Simulation summary

Q: What does BEEF-vdW give for AgMgSn (I4mm) (on the lattice of AgInSn)?
A: The D(E) averaged from about 0.2 eV below to about 0.2 eV above E_F is 0.417 states/eV per atom.

Q: What does r2SCAN give for trigonal SrAl2SiSn (P3m1, no. 156)?
A: The D(E) averaged from about 0.2 eV below to about 0.2 eV above E_F is 0.160 states/eV per atom, the intraband plasma frequency ω_p (isotropic average) is 2.053 eV, the ħω_p,ab is 2.383 eV, the intraband plasma energy for polarisation parallel to the c axis is 1.137 eV, the bulk resistivity × MFP, directional mean is 62.17 10⁻¹⁶ Ω m² and the basal-plane ρλ is 48.30 10⁻¹⁶ Ω m².

Task: estimate the LDA result for tetragonal ZrSnTe (P4/nmm, no. 129) (remark: doubtful).
Answer: D(E) averaged from about 0.2 eV below to about 0.2 eV above E_F 0.206 states/eV per atom

Q: What does HSE06 give for La6As3P (Cm) (+1.5% uniaxial strain along [100], other dimensions held)?
A: The D(E) averaged from about 0.2 eV below to about 0.2 eV above E_F is 0.490 states/eV per atom, the total energy per atom referenced to zero strain is 1.594 meV atom⁻¹ and the σ_uniaxial (tensile > 0) is 0.968 GPa.

Q: What does SG4 give for monoclinic AuPdIn (C2/m, no. 12)?
A: The D(E) averaged from about 0.2 eV below to about 0.2 eV above E_F is 0.387 states/eV per atom.

Task: estimate the r2SCAN result for monoclinic NaO3 (P2_1, no. 4) (pressure: 5 GPa) (remark: doubtful: the cell's symmetry or starting geometry may have kept it from a lower structure).
Answer: D(E) averaged from about 0.2 eV below to about 0.2 eV above E_F 0.947 states/eV per atom

Q: What does optB88-vdW give for 3R-NbSe2 (R3m)?
A: The D(E) averaged from about 0.2 eV below to about 0.2 eV above E_F is 1.001 states/eV per atom and the mean carrier speed at the Fermi energy is 2.175 10⁵ m/s.

Task: estimate the WC result for Hf2Ni (I4/mcm).
Answer: D(E) averaged from about 0.2 eV below to about 0.2 eV above E_F 1.038 states/eV per atom

Task: estimate the PBEsol result for tetragonal Ag4SnIn (P4/mmm, no. 123).
Answer: D(E) averaged from about 0.2 eV below to about 0.2 eV above E_F 0.267 states/eV per atom

Task: estimate the HISS result for cubic ReRhCoSi (F-43m, no. 216) (constrained to the MnRhCoSi lattice).
Answer: D(E) averaged from about 0.2 eV below to about 0.2 eV above E_F 0.198 states/eV per atom, spin polarization near the Fermi level 88.39 % and largest atomic spin magnetic moment 2.084 μB

Task: estimate the LDA result for orthorhombic HfTaNb (Imma, no. 74).
Answer: D(E) averaged from about 0.2 eV below to about 0.2 eV above E_F 1.709 states/eV per atom

Task: estimate the MS-B86bl result for rhombohedral YCu2Al (R-3m, no. 166).
Answer: D(E) averaged from about 0.2 eV below to about 0.2 eV above E_F 0.412 states/eV per atom and mean carrier speed at the Fermi energy 6.292 10⁵ m/s